First-principles data

[DFT-LDA] monoclinic ordered AlP0.5As0.5 (Cm), neutral arsenic vacancy (site 3 of 3), simulation box of 48 atoms (remark: doubtful): total spin magnetic moment of the cell = 0.000 Bohr magnetons, maximum local spin moment = 0.000 Bohr magnetons
[r²SCAN+D3(BJ)] rhombohedral antimony trisulfide (R-3m), 2D sheet, N = 3 layers: IP = 5.59 eV
[vdW-DF] orthorhombic ordered Ge0.5Sn0.5O2 (Cmmm), (010) surface plane, film 10.0 angstroms in thickness (remark: doubtful: it includes the strain energy of another functional's geometry): surface energy = 1.08 J m⁻²
[DFT (PBEsol)] TlSe-type TlInS2 (I4/mcm), (100) surface, 7.7 Å film: EA = 4.69 eV
[RPBE] Co, (0001) film, about 8 Å thick, with Fe for the outermost Co: DOS near EF (about ±0.2 eV) = 1.060 states/eV per atom, spin polarisation near the Fermi level = -61.41 %, maximum local spin moment = 2.685 Bohr magnetons
[DFT (PBE)] tetragonal ordered Ta0.5Nb0.5Se4 (P422), (100) surface plane, film 17.7 angstroms in thickness: DOS near EF (about ±0.2 eV) = 0.281 states/eV per atom
[DFT (PBEsol)] orthorhombic ruthenium diboride, neutral boron vacancy, 24-atom cell, Ru-rich growth conditions: formation energy E_f = 0.81 eV
[DFT (PBEsol)] In2Ga2AsPSb2 (Cm): DOS near EF (about ±0.4 eV) = 0.095 states/eV per atom, highest zone-center phonon frequency of the computed cell = 307.5 cm-1, alloy formation enthalpy from the Cm parent compounds InGaAsSb and InGaPSb = 8.173 meV atom⁻¹
[rev-vdW-DF2] trigonal ordered MoSe0.5Te1.5 (P3m1), neutral antisite molybdenum on the tellurium sublattice (site 3 of 3), 24-atom host supercell, chemical potentials taken from the elemental phases: formation energy E_f = 4.08 eV
[DFT (PBE)] trigonal Ge5Si7 (P3m1), neutral silicon vacancy (site 4 of 7), simulation box of 48 atoms: avg. 1NN radial relaxation around the defect (+ outward, − inward) = -0.099 angstrom, largest displacement of a host atom = 0.442 angstrom
[PBE+D3] trigonal ordered Cd0.5Zn0.5S (P3m1), (11-20) surface plane, film 7.9 angstroms in thickness (remark: doubtful: it includes the strain energy of another functional's geometry): surface energy = 0.61 J m⁻²
[SCAN] rhombohedral ordered Sn0.2Ge0.8S0.2Te0.8 (R3m), (11-20) surface plane, film 8.4 angstroms in thickness: IP = 4.91 eV
[r²SCAN+rVV10] HfO2 (P42/nmc), (100) surface, 9.0 Å film: IP = 5.30 eV
[HSE06@PBE] InGaS2 (R3m), sheet, 4 layers: calculated band gap = 1.67 eV
[PBE+D3(BJ)] trigonal ordered In0.5Ga0.5Se0.5Te0.5 (P3m1), 2D sheet, 1L nanosheet: mean distance to the closest neighbouring atom = 2.643 angstrom, thickness d from the bottommost to the topmost atom = 5.200 angstrom, lattice parameter along the a axis = 4.045 angstrom
[rev-vdW-DF2] triclinic ordered BaHf0.75Zr0.25S3 (P-1) (remark: doubtful: it includes the strain energy of another functional's geometry): alloy formation enthalpy from the Pnma parent compounds BaZrS3 and BaHfS3 = -0.104 meV atom⁻¹
[DFT (PBE)] rhombohedral manganese sulfide (R-3m), neutral sulfur vacancy, simulation box of 28 atoms: total spin magnetic moment of the cell = 0.000 Bohr magnetons, maximum local spin moment = 4.101 Bohr magnetons
[DFT (PBEsol)] triclinic HfTaCN (P1), molybdenum-for-hafnium substitution (site 2 of 3), sublattice concentration 1/6: DOS near EF (about ±0.4 eV) = 0.312 states/eV per atom
[DFT (r2SCAN)] rhombohedral Zr2IrAuSn2 (R3m), (11-20) surface plane, film 4.5 angstroms in thickness: IP = 4.17 eV
[DFT (r2SCAN)] trigonal InBPSb (P3m1): conduction-band effective mass = 0.26 m_0
[DFT (PBE)] monoclinic Y2ScNbO7 (Cm): lattice parameter along the a axis = 6.827 angstrom, cell length b = 9.580 angstrom, lattice constant c = 5.496 angstrom, D_calc = 4.020 g/cm³, mean distance to the closest neighbouring atom = 1.978 angstrom, lattice parameter β (conventional cell) = 100.6 °
[DFT (PBE)] RuNiSi4 (P4/mmm), neutral Ni vacancy, 24-atom cell, from the pure elements: formation energy E_f = 2.38 eV
[WC] TaWC (P3m1), neutral Ta vacancy, 27-atom cell: DOS near EF (about ±0.4 eV) = 0.431 states/eV per atom
[DFT (PBE)] trigonal ordered W0.5Mo0.5S1.5Se0.5 (P3m1), neutral antisite selenium on the sulfur sublattice (site 3 of 3), 24-atom host supercell, chemical potentials taken from the elemental phases (remark: doubtful: it includes the strain energy of another functional's geometry): formation energy E_f = 0.44 eV